Simulation summary

We ran r²SCAN on orthorhombic YGeSi [Cmcm, orthorhombic] and found that its volume-normalized absorption cross section of a small nanosphere in water (400–700 nm) is 17 μm²/μm³ and its volume-normalized absorption cross section of a small nanosphere in water (700–1350 nm) is 6.1 μm²/μm³.

When orthorhombic Ni2Si is calculated with r²SCAN, the volume-normalized absorption cross section of a small nanosphere in water (400–700 nm) is 19 μm²/μm³ and the volume-normalized absorption cross section of a small nanosphere in water (700–1350 nm) is 6.0 μm²/μm³.

We ran r²SCAN on Ba2PdAu [P4/mmm] and found that its volume-normalized absorption cross section of a small nanosphere in water (400–700 nm) is 20 μm²/μm³ and its volume-normalized absorption cross section of a small nanosphere in water (700–1350 nm) is 11 μm²/μm³.

When rhombohedral Ti2SnP [R3m, rhombohedral] is calculated with r²SCAN, the volume-normalized absorption cross section of a small nanosphere in water (400–700 nm) is 12 μm²/μm³ and the volume-normalized absorption cross section of a small nanosphere in water (700–1350 nm) is 5.4 μm²/μm³.

When tetragonal ZrNi2Pt [P4/mmm, tetragonal] is calculated with r²SCAN, the volume-normalized absorption cross section of a small nanosphere in water (400–700 nm) is 7.1 μm²/μm³ and the volume-normalized absorption cross section of a small nanosphere in water (700–1350 nm) is 1.6 μm²/μm³.

We ran r²SCAN on tetragonal SrLa2Pt2 [P4/mbm, tetragonal] and found that its volume-normalized absorption cross section of a small nanosphere in water (400–700 nm) is 21 μm²/μm³ and its volume-normalized absorption cross section of a small nanosphere in water (700–1350 nm) is 6.2 μm²/μm³.

We ran r²SCAN on ScHf5Ir6 [Immm] and found that its volume-normalized absorption cross section of a small nanosphere in water (400–700 nm) is 13 μm²/μm³ and its volume-normalized absorption cross section of a small nanosphere in water (700–1350 nm) is 5.3 μm²/μm³.

When monoclinic Pd2Au6Al [C2/m, monoclinic] is calculated with r²SCAN, the volume-normalized absorption cross section of a small nanosphere in water (400–700 nm) is 27 μm²/μm³ and the volume-normalized absorption cross section of a small nanosphere in water (700–1350 nm) is 3.4 μm²/μm³.

When Au3Sn2Sb2 [C2/m] is calculated with r2SCAN+rVV10, the volume-normalized absorption cross section of a small nanosphere in water (400–700 nm) is 12 μm²/μm³ and the volume-normalized absorption cross section of a small nanosphere in water (700–1350 nm) is 3.1 μm²/μm³.

We ran r²SCAN on Hf3Zn3Al [Imm2] and found that its volume-normalized absorption cross section of a small nanosphere in water (400–700 nm) is 17 μm²/μm³ and its volume-normalized absorption cross section of a small nanosphere in water (700–1350 nm) is 6.7 μm²/μm³.

When BaCa3Pt [I4mm] is calculated with r2SCAN+rVV10, the volume-normalized absorption cross section of a small nanosphere in water (400–700 nm) is 47 μm²/μm³ and the volume-normalized absorption cross section of a small nanosphere in water (700–1350 nm) is 6.6 μm²/μm³.

When orthorhombic Mg4GaSi3 [Pmm2, orthorhombic] is calculated with r²SCAN, the volume-normalized absorption cross section of a small nanosphere in water (400–700 nm) is 7.1 μm²/μm³ and the volume-normalized absorption cross section of a small nanosphere in water (700–1350 nm) is 8.3 μm²/μm³.

We ran r²SCAN on orthorhombic MgRhSi2 [Cmcm, orthorhombic] and found that its volume-normalized absorption cross section of a small nanosphere in water (400–700 nm) is 12 μm²/μm³ and its volume-normalized absorption cross section of a small nanosphere in water (700–1350 nm) is 6.4 μm²/μm³.

When cubic MnCo3C [Pm-3m, cubic] is calculated with r²SCAN, the volume-normalized absorption cross section of a small nanosphere in water (400–700 nm) is 12 μm²/μm³ and the volume-normalized absorption cross section of a small nanosphere in water (700–1350 nm) is 4.5 μm²/μm³.

When hexagonal Zr6Ge2Si [P-62m, hexagonal] is calculated with r²SCAN, the volume-normalized absorption cross section of a small nanosphere in water (400–700 nm) is 15 μm²/μm³ and the volume-normalized absorption cross section of a small nanosphere in water (700–1350 nm) is 3.6 μm²/μm³.

When tetragonal Sc5Zr4Zn [P4/mmm, tetragonal] is calculated with r²SCAN, the volume-normalized absorption cross section of a small nanosphere in water (400–700 nm) is 18 μm²/μm³ and the volume-normalized absorption cross section of a small nanosphere in water (700–1350 nm) is 5.8 μm²/μm³.

When tetragonal LaIr2Zn2B [P4/mmm, tetragonal] is calculated with r²SCAN, the volume-normalized absorption cross section of a small nanosphere in water (400–700 nm) is 13 μm²/μm³ and the volume-normalized absorption cross section of a small nanosphere in water (700–1350 nm) is 6.5 μm²/μm³.

We ran r²SCAN on rhombohedral Ti4CN3 [R-3m, rhombohedral] and found that its volume-normalized absorption cross section of a small nanosphere in water (400–700 nm) is 28 μm²/μm³ and its volume-normalized absorption cross section of a small nanosphere in water (700–1350 nm) is 5.7 μm²/μm³.

We ran r²SCAN on tetragonal La6ZnGe [I4/mmm, tetragonal] and found that its volume-normalized absorption cross section of a small nanosphere in water (400–700 nm) is 15 μm²/μm³ and its volume-normalized absorption cross section of a small nanosphere in water (700–1350 nm) is 3.4 μm²/μm³.

We ran r²SCAN on La2Pd3CuAs4 [P-4m2] and found that its volume-normalized absorption cross section of a small nanosphere in water (400–700 nm) is 15 μm²/μm³ and its volume-normalized absorption cross section of a small nanosphere in water (700–1350 nm) is 8.6 μm²/μm³.

When orthorhombic TaNb14Pd [Cmmm, orthorhombic] is calculated with r²SCAN, the volume-normalized absorption cross section of a small nanosphere in water (400–700 nm) is 13 μm²/μm³ and the volume-normalized absorption cross section of a small nanosphere in water (700–1350 nm) is 3.3 μm²/μm³.

We ran r²SCAN on cubic SrAu4Te [F-43m, cubic] and found that its volume-normalized absorption cross section of a small nanosphere in water (400–700 nm) is 11 μm²/μm³ and its volume-normalized absorption cross section of a small nanosphere in water (700–1350 nm) is 2.6 μm²/μm³.

When orthorhombic La2Cu3Ge [Fmmm, orthorhombic] is calculated with r²SCAN, the volume-normalized absorption cross section of a small nanosphere in water (400–700 nm) is 23 μm²/μm³ and the volume-normalized absorption cross section of a small nanosphere in water (700–1350 nm) is 6.0 μm²/μm³.

When cubic PrO [Fm-3m, cubic] is calculated with r²SCAN, the volume-normalized absorption cross section of a small nanosphere in water (400–700 nm) is 85 μm²/μm³ and the volume-normalized absorption cross section of a small nanosphere in water (700–1350 nm) is 1.6 μm²/μm³.

When tetragonal Sr2Au4Zn3In [P-4m2, tetragonal] is calculated with r²SCAN, the volume-normalized absorption cross section of a small nanosphere in water (400–700 nm) is 21 μm²/μm³ and the volume-normalized absorption cross section of a small nanosphere in water (700–1350 nm) is 3.6 μm²/μm³.

We ran r²SCAN on tetragonal Ca2MgGaN [P4/mmm, tetragonal] and found that its volume-normalized absorption cross section of a small nanosphere in water (400–700 nm) is 20 μm²/μm³ and its volume-normalized absorption cross section of a small nanosphere in water (700–1350 nm) is 15 μm²/μm³.

We ran r²SCAN on orthorhombic La3Y [Cmmm, orthorhombic] and found that its volume-normalized absorption cross section of a small nanosphere in water (400–700 nm) is 15 μm²/μm³ and its volume-normalized absorption cross section of a small nanosphere in water (700–1350 nm) is 3.5 μm²/μm³.

When orthorhombic Ni3Ge2 [Pmma, orthorhombic] is calculated with r²SCAN, the volume-normalized absorption cross section of a small nanosphere in water (400–700 nm) is 21 μm²/μm³ and the volume-normalized absorption cross section of a small nanosphere in water (700–1350 nm) is 4.4 μm²/μm³.

When tetragonal Zr2NiRhCu2In2 [P-4m2, tetragonal] is calculated with r²SCAN, the volume-normalized absorption cross section of a small nanosphere in water (400–700 nm) is 13 μm²/μm³ and the volume-normalized absorption cross section of a small nanosphere in water (700–1350 nm) is 6.0 μm²/μm³.

We ran r²SCAN on NiGaS2 [R3m] and found that its volume-normalized absorption cross section of a small nanosphere in water (400–700 nm) is 14 μm²/μm³ and its volume-normalized absorption cross section of a small nanosphere in water (700–1350 nm) is 15 μm²/μm³.

We ran r²SCAN on Sc3Pd2Si4 [C2/m] and found that its volume-normalized absorption cross section of a small nanosphere in water (400–700 nm) is 16 μm²/μm³ and its volume-normalized absorption cross section of a small nanosphere in water (700–1350 nm) is 5.4 μm²/μm³.

We ran r²SCAN on rhombohedral Sc2Cu3Ga [R-3m, rhombohedral] and found that its volume-normalized absorption cross section of a small nanosphere in water (400–700 nm) is 24 μm²/μm³ and its volume-normalized absorption cross section of a small nanosphere in water (700–1350 nm) is 5.5 μm²/μm³.